| formula | case | functional | remark | result |
|---|---|---|---|---|
| three-layer WSe$_2$/MoSe$_2$/WSe$_2$ van der Waals heterostructure with the bottom-to-top stacking sequence AbA CaC AbA | sites lettered from the bottom, anions in capitals, strained to a common lattice | LDA | not checked against measurements; the LDA lacks long-range dispersion | E$_b$ per interface 12.68 meV Å⁻² |
| monolayer GaSe-type AlS on a polar monolayer of α-In2Se3 | 2×2 on √3×√3 cells, rotated by 30°, the polar layer strained to fit, the polar layer's dipole away from GaSe-type AlS, which lies on its sixfold side | optB86b-vdW | not checked against measurements | binding energy between the layers 16.25 meV Å⁻²; d$_{int}$ (distance between the layers' facing atomic planes) 3.360 Å; ΔV (vacuum above minus vacuum below) -1.009 V |
| bilayer of α-In2Se3-type Ga2Se3 (fourfold side up) on α-In2Se3-type Ga2Se3 (fourfold side down) sliding from AbBcA BaCcB to AbBcA CbAaC stacking | sites lettered from the bottom, anions in capitals | LDA | not checked against measurements; the LDA lacks long-range dispersion | binding energy between the layers 10.62 meV Å⁻² |
| 2L α-In$_2$Se$_3$ (tetrahedral sides inward, AcBbA/BcCaB → AcBbA/CaAbC sliding) | at +1% biaxial strain, sites lettered from the bottom, anions in capitals | LDA | not checked against measurements; a layer's own planes slip at some shifts, so it may keep its form only by symmetry; the LDA lacks long-range dispersion | binding energy between the layers 10.32 meV Å⁻² |
| 5-layer WSe$_2$ with AbA BaB AcA BaB AbA stacking | sites lettered from the bottom, anions in capitals | LDA | not checked against measurements; the LDA lacks long-range dispersion | E$_b$ per interface 12.93 meV Å⁻² |
| bilayer of MoSSe (Se-Mo-S from the bottom) on WSe2 sliding from AbA BaB to AbA CbC stacking | sites lettered from the bottom, anions in capitals, strained to a common lattice | LDA | not checked against measurements; the LDA lacks long-range dispersion | interlayer binding energy E$_b$ (AbA BaB stacking) 13.64 meV Å⁻² |
| bilayer of MoSSe (S-Mo-Se from the bottom) on MoSSe (Se-Mo-S from the bottom) sliding from AbA BcB to AbA CaC stacking | sites lettered from the bottom, anions in capitals | LDA | not checked against measurements; the LDA lacks long-range dispersion | binding energy between the layers 13.43 meV Å⁻² |
| an antiparallel bilayer of H-MoTe2 sliding from AbA BaB to AbA CbC stacking | sites lettered from the bottom, anions in capitals | LDA | not checked against measurements; the LDA lacks long-range dispersion | interlayer binding energy E$_b$ (AbA BaB stacking) 15.68 meV Å⁻² |
| 5-layer stack of BN in Ab Bc Cb Bc Cb stacking | sites lettered from the bottom, anions in capitals | LDA | not checked against measurements; the LDA lacks long-range dispersion | E$_b$ per interface 10.10 meV Å⁻² |
| 1L HfSe$_2$ sliding on 1L ZrSe$_2$ in parallel orientation from AbC-AbC to AbC-BcA stacking | sites lettered from the bottom, anions in capitals, strained to a common lattice | LDA | not checked against measurements; rough, as the gap is nearly or fully closed; the LDA lacks long-range dispersion | interlayer binding energy (in AbC AbC stacking) 14.65 meV/Å² |
| 3-monolayer-thick WS$_2$ film stacked as AbA CaC AbA | sites lettered from the bottom, anions in capitals | r2SCAN+rVV10 | not checked against measurements | E$_b$ per interface 22.01 meV Å⁻² |
| stack of two antiparallel SnS$_2$ monolayers slipping from the AbC AcB to the AbC BaC stacking sequence | sites lettered from the bottom, anions in capitals | optB86b-vdW | not checked against measurements; sensitive to the choice of valence shells | binding energy between the layers 19.86 meV Å⁻²; E$_{barrier}$ for interlayer sliding 18.84 meV per unit cell; barrier height per unit area along the sliding path 1.616 meV Å⁻²; peak interlayer shear stress τ$_{max}$ 388 MPa |
| ML AlTe (GaSe prototype) atop polar ML α-In$_2$Se$_3$ | 1×1 on 1×1 cells, the polar layer strained to fit, the polar layer's dipole towards GaSe-type AlTe, which lies on its fourfold side | optB86b-vdW | not checked against measurements | binding energy between the layers 19.18 meV Å⁻²; d$_{int}$ (distance between the layers' facing atomic planes) 3.160 Å; ΔV (vacuum above minus vacuum below) 1.310 V |
| AbA-BcB-CaC-AbA-BcB stacked MoS$_2$ with layer number N = 5 | sites lettered from the bottom, anions in capitals | LDA | not checked against measurements; the LDA lacks long-range dispersion | E$_b$ per interface 12.60 meV Å⁻² |
| a 5-layer stack of InSe in AbbA BccB CaaC AbbA BccB stacking | sites lettered from the bottom, anions in capitals | LDA | not checked against measurements; the LDA lacks long-range dispersion | E$_b$ per interface 10.20 meV Å⁻² |
| 1L SnSe$_2$ sliding on 1L HfSe$_2$ in parallel orientation from AbC-AbC to AbC-BcA stacking | sites lettered from the bottom, anions in capitals, strained to a common lattice | rev-vdW-DF2 | not checked against measurements; sensitive to the choice of valence shells | interlayer binding energy (in AbC AbC stacking) 18.86 meV/Å²; sliding barrier (out of AbC AbC stacking) 26.55 meV per unit cell; sliding barrier per area (out of AbC AbC stacking) 2.142 meV/Å²; sliding barrier (out of AbC BcA stacking) 6.28 meV per unit cell; peak interlayer shear stress (out of AbC AbC stacking) 405 MPa |